compound & system & theory & remark & shortest bond from adsorbate N to surface Ti [Å] \\
\hline
NH$_{2}$ on unpassivated C54-TiSi$_{2}$(001) & molecular adsorbate, areal density 0.64 nm⁻² & rev-vdW-DF2 & the thin slab distorts; the surface is metastable, as it has a lower form & 2.25 \\
Hf(NMe2)4 adsorbed on bare TiN(111), ending in Ti & coverage 0.68 per nm², intact & rev-vdW-DF2 & at best metastable, as a reacted form is lower in r2SCAN+rVV10 & 2.24 \\
NO adsorbed on bare Ti(0001) & coverage 0.84 per nm², intact & RPBE & the slab's magnetism is unchecked; at best metastable, as a reacted form is lower in r2SCAN+rVV10 & 1.95 \\